Computed values

Compound & System & Theory & Remark & Result \\
\hline
wurtzite Al$_{0.67}$Sc$_{0.33}$N(0001) thin-film capacitor with its top and bottom Al(111) electrodes shorted together & 8 cation planes thick, ordered alloy with zigzag chains of the rarer cation, fcc Al strained to fit the film, abrupt single-domain model, with 1/3 N added for each outermost cation at its top interface & r²SCAN+rVV10 & not checked against measurements; an electrode reconstructed & Φ$_{Bn}$(P↑) − Φ$_{Bn}$(P↓), averaged over both interfaces -0.14 eV; areal energy difference ΔE/A (polarised up minus polarised down) 0.04 J m-2; top-electrode voltage at which both polarization states are equally stable (to first order) -0.02 V \\
slab model of the orthorhombic Pca21 ZrO$_{2}$ (111) surface (free-standing, 2 cation layers) & polar axis along c, clean surfaces & r²SCAN+rVV10 & this method missed its lab check & expansion (+) or contraction (−) of the 1–2 cation layer spacing relative to bulk (numbering starts at the face the polarization points toward) -1.0 % \\